compound	theory	remark	ideal work of separation [J m-2]
P213 CoSi(110) on F-43m BeSe(110)	r2SCAN+rVV10	this method failed a lab check: work of separation	0.600